Simulation summary

Q: What does r2SCAN+rVV10 give for the C2H4/amorphous SiO2 adsorption system, dried surface with strained, exposed silicon and 1.4 free OH per nm² (0.69 intact molecules per nm²) (remark: one small patch, and a learned potential made the glass; the surface is metastable, as it has a lower form; at best metastable, as a reacted form is lower in r2SCAN+rVV10)?
A: The deformation energy of the surface is 0.02 eV, the deformation energy of the adsorbate is 0.00 eV, the interaction energy of the deformed adsorbate and surface is -0.44 eV, the E_ads,nl (nonlocal dispersion part of the adsorption energy) is -0.21 eV, the ΔZPE_ads is 0.04 eV and the maximum adsorbate vibrational wavenumber (harmonic approximation) is 3215 1/cm.